Calculated properties

We ran HISS on NiPt₂B₃ [#12] and found that its density of states within about 0.4 eV of the Fermi energy is 0.137 states/eV per atom and its formation energy referenced to the R-3m phases of PtB and NiB is -21.75 meV/atom.
When MgHfZrIn [#10] is calculated with HISS, the density of states within about 0.4 eV of the Fermi energy is 0.592 states/eV per atom and the formation energy referenced to the P4/mmm phases of MgZr₂In and MgHf₂In is -9.002 meV/atom.
We ran LDA on LaRu₂Si₂N [#139] and found that its density of states within about 0.4 eV of the Fermi energy is 0.373 states/eV per atom.
When W₂CoIrNi₂Si₆ [#42] is calculated with r²SCAN, the density of states within about 0.4 eV of the Fermi energy is 0.590 states/eV per atom, the highest Γ-point phonon frequency of the simulation cell is 388.8 cm-1 and the formation energy referenced to the Pmm2 phases of WCoNiSi₃ and WIrNiSi₃ is 2.652 meV/atom.